Si(100)-(2×1), with one OH and one H on each dimer, and every OH on the same side of the row, reaction O-H* + Zr(NMe2)4 → O-Zr(NMe2)3* + HNMe2 (first ligand exchange), 1.18 nm² cell by r2SCAN+rVV10 (remark: other bonds change too) → zero-point correction to the reaction energy (from the separated reactants to the separated products) 0.03 eV
fluorinated wurtzite ZnO(0001), with 5.6 bridging F per nm², etch step *ZnF2 + *O + HF(g) + HF(g) → *ZnF2-F + *O-H + HF(g), where F is shared with Zn and Zn (HF splitting its H-F bond over ZnF2 and O, with a second HF as the proton's relay), 1.08 nm² cell by r2SCAN+rVV10 (remark: other bonds change too; the polar slab has an unscreened field; the product isn't quite the equation's) → zero-point correction to the reaction energy (from the separated reactants to the separated products) 0.11 eV
Ru(10-10) with 1.1 F per nm² on its terrace, etch step *RuO2 + *F → RuO2F(g) (the Ru is an adatom, and takes F from the terrace), 0.92 nm² cell by r2SCAN+rVV10 (remark: r2SCAN+rVV10's magnetism here may be an artefact; the open-shell product is less sure) → zero-point correction to the reaction energy (to the separated products) -0.03 eV
H/Si0.5Ge0.5(100)-(2×1) at a coverage of one H on each dimer atom, etch step (*Si)2SiH2 → the surface without it + SiH2(g) (SiH2 leaving; once the site has reacted with 1 H2), at the Si that starts bonded to H at 1.49, H at 1.49, Si at 2.35 and Si at 2.35 Å, whose 2.35 Å bond breaks, 1.22 nm² cell by r2SCAN+rVV10 (remark: one random arrangement of the alloy) → zero-point correction to the reaction energy (to the separated products) -0.19 eV
hydrogenated amorphous silicon carbon nitride (SiCN:H) with 21 at.% H (model composition Si46N32C26H28), reaction Si-H + HCl → Si-Cl + H2 of one molecule with one Si-H bond, at one 1.5 Å bond picked as typical, with the attacked Si bonded to H at 1.50, C at 1.82, C at 1.84 and C at 1.88 Å, and the leaving H to 1 Si by r2SCAN+rVV10 (remark: the glass is a bond-switching model; this glass's gap and easiest reactions may be those of defects) → zero-point correction to the reaction energy (from the free gas and the empty glass, with the by-product removed to the gas) -0.10 eV
unpassivated MgO(100) surface, ligand transfer O* + SOBr2 → O-SOBr* + Br*, which hands Br to a top Mg atom (originally bonded to 5 O), 1.41 nm² cell by r2SCAN+rVV10 (remark: the ligand ends on another atom) → zero-point correction to the reaction energy (from the separated reactants to the product) 0.04 eV
GaN(10-10) with all top-layer Ga and N atoms singly terminated by NH2 and H, respectively, etch step *NH + HBr(g) → Br (held as an anion, near the surface but with no covalent bond to it) + *NH-H (HBr splitting its H-Br bond), 0.99 nm² cell by r2SCAN+rVV10 → zero-point correction to the reaction energy (from the separated reactants to the product) 0.12 eV
β phase of the clean GaAs(001)-c(4×4) surface, reaction Sb(CH3)3(g) → Sb(CH3)2* + CH3* (dissociative adsorption) at the two atoms of one dimer (bare As and bare As), the dimer is the middle one of its block, 1.28 nm² cell by r2SCAN+rVV10 (remark: one fragment hasn't reached its own site; other bonds change too) → zero-point correction to the reaction energy (from the separated reactants to the product) 0.05 eV
bare Ta(110) surface, reaction SiHMe3 → SiMe3* + H* (dissociative adsorption), 1.23 nm² cell by r2SCAN+rVV10 → zero-point correction to the reaction energy (from the separated reactants to the product) -0.04 eV
amorphous-phase MgSiO3, reaction Si-O + HBr → Si-Br + H-O of one molecule with one Si-O bond, at one 1.61 Å bond picked as typical, with the attacked Si bonded to 4 O, and the leaving O to 1 Si and 2 Mg at angles of 112° and 125° to the bond by r2SCAN+rVV10 (remark: a learned potential made the glass; other bonds change too; the molecule splits at another bond first; counted from a lower form of the glass) → zero-point correction to the reaction energy (from the free gas and the empty glass) 0.15 eV
bare Pt(111) surface, reaction SiH4 → SiH3* + H* (dissociative adsorption), 1.07 nm² cell by r2SCAN+rVV10 (remark: its electronic state is in doubt; other bonds change too) → zero-point correction to the reaction energy (from the separated reactants to the product) -0.09 eV
amorphous-phase HfAl2O5, reaction Hf-O + NH3 → Hf-NH2 + H-O of one molecule with one Hf-O bond, at one 3.89 Å bond picked for a low transition state, with the attacked Hf bonded to 6 O, and the leaving O to 1 Al and 2 Hf at angles of 64°, 67° and 134° to the bond by r2SCAN+rVV10 (remark: a learned potential made the glass; other bonds change too; the attacked bond doesn't fully break; counted from a lower form of the glass) → zero-point correction to the reaction energy (from the free gas and the empty glass) 0.13 eV